MoO2Cl2/O-terminated TiN(111), the O filling every site of the would-be next N layer (coverage 1.08 × 10¹⁴ cm⁻², molecular state) was studied in r2SCAN+rVV10 (remark: an idealized termination; a bond of the surface opens), where its shortest bond from adsorbate O to surface Ti equals 1.83 Å, its largest change in Mo-O bond length on adsorption equals 0.196 Å and its largest change in Mo-Cl bond length on adsorption equals 0.011 Å.